Computed values

Task: estimate the r²SCAN result for AgAuBr<sub>2</sub>Cl<sub>2</sub> in C2/c, no. 15.
Answer: effective mass of electrons 1.09 m₀

Task: estimate the r²SCAN result for Si<sub>4</sub>O<sub>5</sub>(PO<sub>4</sub>)<sub>2</sub> in P-1, no. 2.
Answer: high-frequency dielectric constant ε<sub>∞</sub> 2.25, lowest optical phonon frequency 73 1/cm, ω<sub>max</sub>(Γ) with LO–TO splitting 1296 1/cm and inverse effective dielectric constant (1/ε<sub>∞</sub> − 1/ε_0) 0.243

Q: What does r2SCAN+rVV10, averaged at 300 K give for C<sub>5</sub>H<sub>4</sub> in C2/m, no. 12?
A: The ⟨m<sub>h</sub>*⟩ is 0.49 m₀.

Task: estimate the HSE06 result for Pd(NH2)2 in Immm.
Answer: calculated minimum vertical gap between the valence and conduction bands 4.22 eV

Task: estimate the r²SCAN result for LaRhAsO in P4/nmm, no. 129 (remark: the magnetic order is undecided).
Answer: magnetic moment 0.07 μ_B/atom

Q: What does scattering in proportion to the density of states in r2SCAN with spin-orbit coupling give for ScSCl in Pmmn, no. 59 (temperature: 600, doping: 21)?
A: The Seebeck coefficient at 600 K and an electron concentration of 10²¹ cm⁻³ with a scattering rate proportional to the density of states is -142 μV K⁻¹ and the Seebeck coefficient at 600 K and a hole concentration of 10²¹ cm⁻³ with a scattering rate proportional to the density of states is 11 μV K⁻¹.

Q: What does r2SCAN+rVV10 give for Ca<sub>2</sub>CeO<sub>2</sub>F<sub>4</sub> in P-3m1, no. 164?
A: The E<sub>form</sub> is -4.08 eV atom⁻¹.

Task: estimate the r2SCAN+rVV10 result for CsRbMoSe4 in Pnma.
Answer: E<sub>form</sub> -1.02 eV atom⁻¹

Task: estimate the GGA-PBEsol result for ThRh<sub>3</sub> in Pm-3m, no. 221.
Answer: calculated energy gap 0.00 eV
In the lab, it shows a band gap of 0 eV (AuCu3 type, metallic, no gap).

Task: estimate the r2SCAN+rVV10 result for Rb2AuSb in Cmcm.
Answer: mass per unit volume 5.56 g/cm³, E<sub>hull</sub> (compound itself excluded from the hull) -36 meV/atom and cohesive energy E<sub>c</sub> 2.64 eV atom⁻¹

Q: What does r²SCAN give for RhIr<sub>7</sub> in Fm-3m, no. 225?
A: The mass per unit volume is 21.25 g/cm³, the cohesive energy E<sub>c</sub> is 6.92 eV atom⁻¹ and the electronic DOS g(E<sub>F</sub>) is 0.92 per eV per atom.

Task: estimate the PET-OMat result for PaHfTc<sub>2</sub> in Fm-3m, no. 225.
Answer: isochoric thermal pressure coefficient γ<sub>V</sub> (ML potential, 300 K) 2.89 MPa/K